First-principles data

Q: What does HISS give for the C_O–La_Hf complex in monoclinic HfO2 (P21/c, #14) (O site with Hf coordination number 3 and average bond distance 2.08 Å, supercell moment 2 μB for charge +1, 1 μB for charge 0, metastable atomic arrangement for charge 0) (remark: it has rearranged away from the named sites; one charge is never the lowest (negative U); such values missed their lab check)?
A: The free-to-bound emission linewidth at 0 K (electron capture in charge state +1) is 0.47 eV.

Task: estimate the HSE result for the complex formed by Ga on the Si site and vanadium on the Si site in 4H-CSi (Si(h) and Si(k) sites, total magnetization 0 μ_B (q = 0) and 1 μ_B (q = -1)) (remark: such values missed their lab check).
Answer: free-to-bound emission linewidth at 0 K (electron capture in charge state 0) 0.42 eV and PL FWHM (0 K, hole capture, initial charge -1) 0.41 eV

Task: estimate the DD-r2SCAN result for C on O's site in HfZrO4 (Pc) (on the O site with 2 Hf + 2 Zr neighbours at a mean 2.19 Å, net spin 0 μB at charge +2 and 1 μB at charge +1, in a metastable form at charge +2) (remark: one charge is never the lowest (negative U); the host also self-traps holes; such values missed their lab check).
Answer: PL FWHM (0 K, hole capture, initial charge +1) 0.55 eV